Relaxed structures from a DFT study of Cl on O's site in amorphous Ga-Zn oxide (Ga:Zn = 5:1)

They can include metastable forms and reference structures, such as a clean host or a free molecule. Learned potentials proposed many of the starting structures, and made any amorphous part.

A periodic cell (ClGa60O101Zn12, charge +1), relaxed in r2SCAN:
174
Lattice="12.8269 0 0 0 12.8269 0 0 0 12.8269" pbc="T T T"
O 8.109 5.164 0.133
O 5.291 6.073 0.199
Ga 5.081 12.802 0.243
Ga 1.507 4.086 0.282
O 2.441 8.812 0.301
Ga 6.337 4.587 0.514
Ga 8.475 9.207 0.525
O 6.792 2.788 0.73
O 10.313 8.81 0.653
Ga 3.849 9.918 0.783
Ga 1.29 11.761 0.791
O 11.271 1.027 0.895
O 0.075 10.321 0.889
O 12.513 4.812 0.993
O 12.76 7.563 1.074
O 3.788 0.753 1.344
O 2.205 5.576 1.29
Ga 5.731 7.697 1.342
Ga 11.026 10.427 1.303
Ga 0.21 1.78 1.394
Ga 3.549 2.515 1.464
O 6.348 12.473 1.53
Ga 1.124 8.924 1.583
Ga 8.719 4.774 1.835
O 7.447 8.284 1.821
O 9.209 10.771 1.777
O 2.613 11.01 1.787
O 1.786 2.927 1.95
Zn 7.089 1.352 2.01
O 0.835 0.168 2.15
Ga 0.625 6.195 2.084
O 4.97 9.491 2.219
O 4.583 3.858 2.277
Ga 10.417 1.574 2.421
Ga 11.351 4.343 2.381
O 6.985 5.026 2.388
Ga 3.598 5.487 2.444
O 10.108 5.878 2.354
O 9.645 3.32 2.518
O 4.723 6.873 2.666
O 12.067 2.657 2.785
Zn 5.696 11.25 2.875
O 8.801 0.722 2.979
O 1.549 7.765 3.022
O 11.692 10.604 3.122
Ga 8.797 11.704 3.272
Zn 2.863 12.686 3.304
Ga 6.035 3.96 3.531
O 12.423 5.519 3.544
Ga 12.628 12.141 3.501
Ga 7.717 8.86 3.571
O 6.891 2.365 3.678
O 11.298 0.528 3.806
Zn 4.594 8.467 3.819
Zn 1.829 3.31 3.927
Ga 10.591 6.798 3.893
O 7.322 10.696 3.858
O 9.423 8.338 4.021
O 2.781 5.091 4.105
O 4.302 11.641 4.129
O 2.975 1.75 4.267
O 11.87 8.1 4.272
Ga 10.771 9.646 4.503
Ga 8.388 1.749 4.636
Ga 0.796 7.713 4.704
O 6.405 8.216 4.67
O 1.177 12.079 4.686
O 9.665 11.151 4.805
Ga 11.862 1.96 4.874
O 5.471 4.905 5.019
O 0.292 3.293 5.099
O 3.572 7.714 5.223
O 10.067 2.468 5.342
O 10.504 5.591 5.352
Ga 3.84 5.885 5.364
O 8.006 0.255 5.615
Ga 12.37 4.959 5.57
O 1.354 9.1 5.837
Ga 4.74 11.701 5.87
Ga 3.461 1.724 6.007
O 0.711 6.359 5.984
Ga 8.189 11.169 6.027
O 4.881 0.652 6.37
O 12.109 0.771 6.363
Cl 7.304 2.992 6.425
Ga 6.971 8.091 6.4
O 11.233 9.79 6.363
Ga 0.884 12.694 6.376
Ga 3.106 8.916 6.548
O 8.377 9.263 6.583
Ga 6.286 5.048 6.728
O 7.601 6.339 6.656
O 6.397 11.232 6.713
Ga 9.468 5.904 6.918
O 3.895 10.478 6.948
Zn 10.511 0.017 7.012
Zn 6.702 0.659 6.987
Ga 0.105 9.759 6.995
O 2.221 0.826 7.09
Ga 10.23 3.043 7.129
O 4.407 5.791 7.145
O 11.859 3.996 7.229
O 3.202 3.083 7.301
Ga 9.973 8.89 7.447
O 5.659 8.497 7.602
O 0.772 11.335 7.627
O 9.226 11.617 7.572
O 10.363 7.189 7.732
Zn 1.01 7.101 7.798
O 9.244 4.371 7.873
O 2.851 7.909 8.073
O 9.982 1.55 8.158
Ga 4.079 4.321 8.26
Ga 5.688 10.355 8.279
O 5.958 4.299 8.459
O 0.037 8.677 8.454
Ga 2.362 1.798 8.689
O 7.038 0.83 8.819
Ga 4.504 7.712 8.845
Ga 12.654 4.123 8.886
O 1.001 5.545 8.853
O 10.071 9.509 9.234
Ga 8.831 10.92 9.224
O 4.738 11.712 9.259
Ga 8.722 1.103 9.409
O 7.218 10.15 9.364
O 0.967 2.79 9.51
Ga 1.149 11.519 9.452
Zn 5.39 0.606 9.748
O 3.948 1.943 9.732
O 1.57 0.42 9.776
Zn 9.468 4.155 9.822
Ga 11.802 9.305 9.815
O 3.466 4.573 9.976
Ga 6.485 5.098 10.029
O 4.845 9.177 10.019
O 12.245 11.112 10.018
O 5.407 6.622 10.087
O 11.354 4.205 10.154
O 8.213 5.589 10.201
Ga 1.974 5.609 10.385
O 2.176 10.319 10.367
O 9.113 12.335 10.364
O 8.599 2.509 10.627
Ga 3.952 10.712 10.555
O 11.493 1.067 10.934
Ga 0.529 1.536 10.926
O 2.822 7.15 10.922
Ga 4.205 3.189 11.05
Zn 6.725 9.264 11.048
O 12.511 8.452 11.242
O 5.965 3.836 11.327
Zn 1.634 8.685 11.35
Ga 11.832 12.137 11.492
O 0.807 5.029 11.631
O 5.813 0.961 11.669
Ga 4.512 7.12 11.675
Ga 8.771 6.39 11.763
Ga 7.279 2.117 11.914
O 10.633 6.309 11.925
O 8.015 8.019 11.924
Ga 11.71 4.707 11.951
O 0.695 12.573 12.123
Ga 10.358 1.848 12.246
Ga 8.809 11.981 12.237
O 7.691 10.565 12.323
O 4.295 11.263 12.317
O 0.618 2.469 12.523
O 10.576 11.376 12.513
O 3.307 3.365 12.616
Ga 11.508 7.745 12.615
O 5.143 8.601 12.605
O 8.697 0.942 12.704
O 10.455 3.575 12.67

A periodic cell (ClGa60O101Zn12, charge +1), relaxed in HSE06:
174
Lattice="12.8269 0 0 0 12.8269 0 0 0 12.8269" pbc="T T T"
O 8.123 5.176 0.129
O 5.303 6.076 0.197
Ga 5.09 12.804 0.237
Ga 1.491 4.082 0.284
O 2.427 8.853 0.31
Ga 6.356 4.591 0.482
Ga 8.482 9.212 0.53
O 10.322 8.819 0.64
O 6.807 2.792 0.713
Ga 3.852 9.931 0.79
Ga 1.298 11.759 0.814
O 11.283 1.027 0.922
O 0.082 10.323 0.934
O 12.501 4.803 0.989
O 12.759 7.545 1.055
O 3.811 0.782 1.315
O 2.19 5.565 1.3
Ga 5.729 7.698 1.339
Ga 11.026 10.427 1.312
Ga 0.22 1.78 1.414
Ga 3.547 2.53 1.441
O 6.342 12.486 1.537
Ga 1.106 8.898 1.577
Ga 8.722 4.777 1.829
O 7.441 8.294 1.819
O 9.214 10.753 1.787
O 2.654 11.061 1.785
Zn 7.086 1.362 2.015
O 1.789 2.924 1.952
Ga 0.613 6.186 2.082
O 0.829 0.164 2.166
O 4.97 9.493 2.219
O 4.577 3.854 2.279
Ga 10.427 1.581 2.44
Ga 11.352 4.345 2.387
O 6.988 5.015 2.366
Ga 3.595 5.48 2.436
O 10.102 5.873 2.37
O 9.659 3.324 2.494
O 4.715 6.87 2.654
O 12.071 2.663 2.79
Zn 5.696 11.25 2.875
O 8.811 0.722 2.982
O 1.523 7.76 3.021
O 11.672 10.622 3.132
Ga 8.795 11.702 3.268
Zn 2.865 12.676 3.317
Ga 6.039 3.964 3.513
O 12.417 5.521 3.54
Ga 12.621 12.145 3.514
Ga 7.718 8.866 3.566
O 6.908 2.38 3.679
O 11.308 0.545 3.82
Zn 4.612 8.457 3.817
O 7.325 10.697 3.848
Zn 1.835 3.306 3.935
Ga 10.581 6.801 3.897
O 9.418 8.34 4.022
O 2.793 5.085 4.101
O 4.311 11.643 4.137
O 2.953 1.735 4.296
O 11.859 8.103 4.259
Ga 10.761 9.648 4.5
Ga 8.389 1.745 4.638
Ga 0.775 7.711 4.702
O 6.417 8.222 4.673
O 1.157 12.066 4.707
O 9.654 11.147 4.801
Ga 11.86 1.967 4.895
O 5.491 4.912 4.998
O 0.278 3.304 5.095
O 3.585 7.71 5.221
O 10.059 2.47 5.345
Ga 3.86 5.885 5.338
O 10.502 5.603 5.358
O 8 0.257 5.611
Ga 12.358 4.962 5.575
O 1.354 9.078 5.848
Ga 4.737 11.687 5.874
Ga 3.445 1.706 6.028
O 0.69 6.362 5.98
Ga 8.191 11.173 6.027
O 4.862 0.634 6.375
O 12.11 0.778 6.373
Cl 7.299 2.994 6.427
Ga 6.976 8.096 6.402
O 11.239 9.779 6.353
Ga 0.876 12.693 6.389
Ga 3.109 8.898 6.548
O 7.593 6.341 6.65
O 8.379 9.267 6.583
Ga 6.282 5.049 6.718
O 6.399 11.226 6.704
Ga 9.456 5.91 6.918
O 3.9 10.457 6.939
Zn 10.508 0.038 7.033
Zn 6.685 0.663 6.969
Ga 0.107 9.757 6.991
O 2.205 0.824 7.113
Ga 10.221 3.051 7.13
O 4.409 5.764 7.112
O 11.854 3.987 7.229
O 3.21 3.06 7.324
Ga 9.975 8.897 7.441
O 5.675 8.503 7.614
O 0.76 11.331 7.633
O 9.235 11.613 7.562
O 10.335 7.197 7.735
Zn 1.016 7.092 7.797
O 9.237 4.377 7.865
O 2.872 7.89 8.072
O 9.965 1.564 8.162
Ga 4.075 4.327 8.249
Ga 5.708 10.364 8.276
O 0.034 8.673 8.445
O 5.95 4.311 8.453
Ga 2.36 1.798 8.708
O 7.027 0.799 8.8
Ga 12.649 4.119 8.886
O 0.985 5.547 8.865
Ga 4.519 7.736 8.858
O 10.085 9.523 9.22
Ga 8.838 10.924 9.21
O 4.749 11.698 9.26
Ga 8.696 1.108 9.399
O 7.231 10.152 9.358
O 0.952 2.78 9.512
Ga 1.156 11.517 9.454
O 1.565 0.417 9.789
Zn 5.388 0.606 9.753
O 3.935 1.936 9.766
Zn 9.452 4.152 9.821
Ga 11.809 9.303 9.806
O 3.447 4.575 9.955
Ga 6.474 5.101 10.025
O 4.859 9.175 10.042
O 12.262 11.102 10.03
O 11.343 4.222 10.138
O 5.388 6.617 10.087
O 8.198 5.593 10.205
O 9.114 12.339 10.344
Ga 1.963 5.609 10.39
O 2.193 10.319 10.352
O 8.535 2.521 10.584
Ga 3.965 10.709 10.559
Ga 0.534 1.532 10.936
O 11.511 1.048 10.952
Ga 4.19 3.216 11.045
O 2.81 7.136 10.956
Zn 6.747 9.272 11.046
O 12.509 8.461 11.24
O 5.939 3.864 11.332
Zn 1.64 8.694 11.351
Ga 11.86 12.121 11.505
O 0.796 5.011 11.627
O 5.85 0.938 11.666
Ga 4.511 7.118 11.68
Ga 8.771 6.397 11.753
Ga 7.298 2.097 11.916
Ga 11.7 4.708 11.936
O 10.631 6.313 11.919
O 8.025 8.025 11.928
O 0.713 12.552 12.138
Ga 8.83 11.981 12.209
Ga 10.399 1.826 12.272
O 7.717 10.57 12.32
O 4.313 11.259 12.314
O 0.624 2.451 12.536
O 10.59 11.391 12.527
O 3.29 3.386 12.607
O 10.452 3.561 12.627
Ga 11.505 7.747 12.604
O 5.124 8.593 12.617
O 8.728 0.941 12.673

A periodic cell (ClGa60O101Zn12, charge -1), relaxed in r2SCAN:
174
Lattice="12.8269 0 0 0 12.8269 0 0 0 12.8269" pbc="T T T"
O 8.17 5.106 0.193
Ga 5.067 12.795 0.192
Ga 1.523 4.09 0.29
Ga 6.353 4.529 0.305
O 2.376 8.929 0.289
Ga 8.385 8.996 0.416
O 6.594 2.701 0.651
O 10.221 8.838 0.736
O 11.197 1.007 0.825
Ga 1.305 11.797 0.79
O 12.549 4.907 0.931
Ga 3.867 9.89 0.854
O 0.053 10.385 0.976
O 12.707 7.627 1.113
O 3.742 0.759 1.236
O 2.185 5.575 1.33
Ga 5.739 7.422 1.268
Ga 11 10.496 1.272
Ga 0.136 1.8 1.368
Ga 3.523 2.509 1.467
O 6.34 12.536 1.49
Ga 1.108 8.967 1.615
O 9.29 11.254 1.588
Ga 11.032 4.167 1.709
O 7.418 8.143 1.783
O 2.611 11.08 1.828
O 1.732 2.921 1.944
O 0.762 0.201 2.124
Zn 6.99 1.434 2.08
Ga 8.502 4.89 2.079
Ga 0.584 6.212 2.071
O 9.38 3.218 2.168
O 6.656 5.003 2.172
Ga 10.285 1.541 2.344
O 10.149 5.798 2.279
O 4.896 9.583 2.36
O 4.387 3.791 2.49
O 11.879 2.757 2.622
Ga 3.505 5.471 2.569
O 4.672 6.841 2.636
Zn 5.682 11.296 2.841
O 1.606 7.84 3.009
O 8.704 0.773 3.08
O 11.524 10.677 3.135
Ga 8.771 11.737 3.259
Zn 2.829 12.658 3.322
Ga 7.709 8.784 3.544
Ga 12.566 12.156 3.465
Ga 5.935 4.05 3.618
O 7.348 10.62 3.616
O 11.274 0.598 3.741
O 12.556 5.822 3.656
O 6.78 2.415 3.773
Ga 10.749 6.757 3.823
Zn 4.641 8.416 3.829
Zn 1.864 3.352 3.926
O 9.452 8.33 3.906
O 4.448 11.975 4.143
O 2.733 5.163 4.246
O 2.891 1.737 4.305
O 11.877 8.214 4.276
Cl 8.224 5.019 4.437
Ga 10.69 9.65 4.54
O 1.135 12.07 4.631
Ga 8.323 1.844 4.682
Ga 0.771 7.655 4.656
O 6.463 8.111 4.68
Ga 11.81 2.034 4.785
O 9.568 11.203 4.846
O 0.24 3.348 4.987
O 10.037 2.531 5.316
O 5.349 4.755 5.263
O 3.662 7.744 5.297
O 10.681 5.76 5.45
Ga 3.854 5.9 5.54
Ga 12.444 5.034 5.556
O 8 0.466 5.824
O 1.338 9.126 5.773
Ga 4.906 11.929 5.879
Ga 3.481 1.759 6.008
O 0.784 6.409 6.057
Ga 8.23 11.347 6.17
O 12.126 0.821 6.294
Ga 0.899 12.71 6.323
Ga 7.022 7.939 6.425
O 11.167 9.777 6.403
O 4.998 0.862 6.488
Ga 3.095 9.073 6.471
Ga 6.852 4.269 6.619
O 8.378 9.221 6.61
O 6.458 11.2 6.621
O 3.975 10.61 6.812
Zn 6.773 1.677 6.9
Ga 9.446 5.918 6.9
O 7.56 6.209 6.873
Ga 0.076 9.729 6.95
Zn 10.602 0.057 7.088
O 2.268 0.779 7.073
Ga 10.292 3.026 7.099
O 11.892 3.991 7.215
O 3.14 3.089 7.309
O 3.954 5.961 7.401
Ga 9.934 8.831 7.509
O 5.664 8.5 7.57
O 0.756 11.33 7.561
O 9.136 4.271 7.742
O 9.302 11.678 7.673
Zn 1.169 7.17 7.821
O 10.273 7.133 7.9
O 2.828 8.241 8.106
Ga 5.734 10.34 8.122
O 10.05 1.587 8.217
Ga 4.098 4.328 8.201
O 5.94 4.213 8.35
O 0.013 8.683 8.444
Ga 4.464 7.505 8.575
O 7.05 1.106 8.741
Ga 2.369 1.79 8.671
Ga 12.706 4.156 8.85
O 1.012 5.603 8.877
O 10.062 9.507 9.289
O 7.237 10.139 9.272
Ga 8.857 10.93 9.308
O 4.82 11.566 9.26
Ga 8.731 1.067 9.408
Ga 1.189 11.496 9.387
O 0.967 2.794 9.493
Zn 5.433 0.537 9.6
O 1.525 0.416 9.722
O 3.936 1.836 9.744
Zn 9.47 4.085 9.703
Ga 11.812 9.329 9.815
Ga 6.46 5.053 9.899
O 5.379 6.546 9.919
O 3.478 4.479 9.95
O 12.276 11.135 9.955
O 11.347 4.26 10.076
O 8.206 5.452 10.191
O 4.865 8.97 10.239
O 2.214 10.323 10.337
Ga 2.064 5.592 10.363
O 9.006 12.35 10.445
Ga 4.018 10.594 10.58
O 8.766 2.442 10.743
O 11.495 1.079 10.904
Ga 0.535 1.535 10.911
O 2.814 7.155 10.919
Zn 6.782 9.261 10.932
Ga 4.215 3.125 11.026
O 6.001 3.763 11.221
O 12.483 8.512 11.285
Zn 1.635 8.691 11.332
Ga 11.845 12.146 11.44
Ga 4.596 7.34 11.471
O 5.851 0.833 11.557
O 0.87 5.001 11.585
Ga 8.777 6.255 11.739
Ga 11.809 4.806 11.81
O 7.985 7.89 11.803
Ga 7.275 1.98 11.919
O 10.649 6.344 11.905
O 0.701 12.571 12.102
Ga 10.284 1.862 12.159
O 7.724 10.453 12.317
O 4.295 11.221 12.332
O 10.62 11.229 12.344
O 0.637 2.466 12.507
Ga 8.843 11.903 12.518
O 3.342 3.385 12.617
O 10.683 3.588 12.668
Ga 11.459 7.808 12.652
O 8.678 0.917 12.774
O 5.383 6.074 12.769
O 5.095 8.581 12.786

A periodic cell (ClGa60O101Zn12, charge -1), relaxed in HSE06:
174
Lattice="12.8269 0 0 0 12.8269 0 0 0 12.8269" pbc="T T T"
O 8.18 5.121 0.197
Ga 5.073 12.795 0.182
Ga 1.512 4.094 0.294
Ga 6.373 4.533 0.292
O 2.35 8.979 0.294
Ga 8.387 8.997 0.413
O 6.62 2.709 0.634
O 10.223 8.843 0.726
O 11.199 1.012 0.833
Ga 1.306 11.803 0.811
O 12.546 4.912 0.926
Ga 3.86 9.902 0.863
O 0.052 10.395 1.021
O 12.702 7.622 1.1
O 3.749 0.792 1.169
O 2.173 5.571 1.345
Ga 5.733 7.417 1.258
Ga 10.996 10.497 1.28
Ga 0.135 1.802 1.371
Ga 3.517 2.522 1.444
O 6.322 12.548 1.5
Ga 1.089 8.958 1.613
O 9.293 11.256 1.583
Ga 11.032 4.166 1.696
O 7.406 8.156 1.772
O 2.63 11.121 1.837
O 1.735 2.921 1.942
O 0.744 0.203 2.132
Zn 6.99 1.44 2.077
Ga 8.506 4.882 2.078
Ga 0.574 6.213 2.07
O 9.385 3.215 2.152
O 6.665 4.99 2.166
O 10.15 5.788 2.287
Ga 10.296 1.551 2.35
O 4.879 9.592 2.367
O 4.386 3.784 2.487
O 11.879 2.767 2.606
Ga 3.504 5.459 2.568
O 4.673 6.826 2.624
Zn 5.672 11.3 2.848
O 1.581 7.847 3.009
O 8.716 0.775 3.082
O 11.501 10.695 3.146
Ga 8.769 11.738 3.249
Zn 2.807 12.621 3.374
Ga 7.708 8.791 3.531
Ga 12.553 12.162 3.469
Ga 5.939 4.045 3.608
O 7.35 10.621 3.592
O 11.283 0.62 3.748
O 12.552 5.84 3.657
O 6.785 2.415 3.772
Ga 10.741 6.758 3.823
Zn 4.659 8.398 3.821
Zn 1.863 3.339 3.93
O 9.446 8.333 3.896
O 2.743 5.153 4.246
O 4.447 11.969 4.166
O 2.869 1.72 4.336
O 11.861 8.219 4.271
Cl 8.239 4.987 4.431
Ga 10.676 9.652 4.539
O 1.113 12.062 4.644
Ga 8.324 1.84 4.678
Ga 0.748 7.655 4.653
O 6.477 8.115 4.675
Ga 11.805 2.034 4.812
O 9.549 11.2 4.839
O 0.22 3.357 4.973
O 5.36 4.767 5.241
O 10.032 2.52 5.332
O 3.675 7.741 5.296
O 10.675 5.764 5.449
Ga 3.864 5.899 5.524
Ga 12.434 5.037 5.552
O 7.986 0.472 5.819
O 1.336 9.113 5.782
Ga 4.906 11.914 5.894
Ga 3.472 1.74 6.028
O 0.767 6.411 6.051
Ga 8.229 11.362 6.169
O 12.131 0.821 6.301
Ga 0.895 12.708 6.335
Ga 7.035 7.943 6.416
O 11.171 9.775 6.395
O 4.985 0.844 6.497
Ga 3.093 9.057 6.472
Ga 6.847 4.277 6.603
O 8.386 9.219 6.606
O 6.462 11.188 6.62
O 7.567 6.21 6.844
O 3.984 10.585 6.814
Zn 6.76 1.664 6.911
Ga 9.446 5.921 6.899
Ga 0.076 9.732 6.947
Zn 10.603 0.077 7.11
O 2.256 0.775 7.094
Ga 10.287 3.034 7.107
O 11.894 3.983 7.214
O 3.149 3.069 7.326
O 3.958 5.944 7.381
Ga 9.938 8.838 7.503
O 5.682 8.489 7.575
O 0.751 11.329 7.568
O 9.146 4.283 7.748
O 9.307 11.68 7.663
Zn 1.157 7.162 7.817
O 10.262 7.142 7.892
O 2.839 8.213 8.099
Ga 5.746 10.329 8.124
O 10.043 1.6 8.227
Ga 4.097 4.324 8.198
O 5.935 4.227 8.346
O 0.01 8.686 8.436
Ga 4.474 7.476 8.542
O 7.053 1.097 8.749
Ga 2.369 1.789 8.69
Ga 12.704 4.154 8.85
O 1.003 5.604 8.887
O 10.077 9.521 9.274
O 7.257 10.137 9.258
Ga 8.867 10.936 9.295
O 4.838 11.552 9.264
Ga 8.728 1.069 9.415
Ga 1.198 11.498 9.392
O 0.956 2.785 9.49
Zn 5.433 0.534 9.614
O 1.523 0.416 9.737
Zn 9.463 4.089 9.708
O 3.929 1.837 9.771
Ga 11.819 9.333 9.808
O 3.46 4.483 9.936
Ga 6.447 5.054 9.901
O 5.358 6.541 9.91
O 12.293 11.131 9.966
O 11.345 4.271 10.071
O 8.191 5.449 10.203
O 4.89 8.971 10.258
O 2.234 10.324 10.321
Ga 2.057 5.599 10.368
O 9.018 12.347 10.433
Ga 4.035 10.587 10.586
O 8.761 2.439 10.745
O 11.505 1.071 10.917
Ga 0.535 1.537 10.917
O 2.805 7.151 10.943
Zn 6.809 9.264 10.915
Ga 4.202 3.15 11.026
O 5.981 3.777 11.22
O 12.477 8.52 11.282
Zn 1.639 8.703 11.332
Ga 11.864 12.141 11.449
Ga 4.593 7.35 11.463
O 5.888 0.811 11.557
O 0.864 4.995 11.584
Ga 8.777 6.259 11.736
Ga 11.806 4.81 11.802
O 7.997 7.894 11.8
Ga 7.294 1.96 11.924
O 10.649 6.347 11.902
O 0.709 12.56 12.115
Ga 10.297 1.855 12.168
O 7.742 10.453 12.31
O 4.306 11.216 12.333
O 10.636 11.235 12.353
O 0.643 2.46 12.513
Ga 8.861 11.896 12.51
O 3.329 3.417 12.611
Ga 11.455 7.812 12.643
O 10.693 3.585 12.657
O 8.698 0.904 12.76
O 5.412 6.081 12.753
O 5.052 8.568 12.805
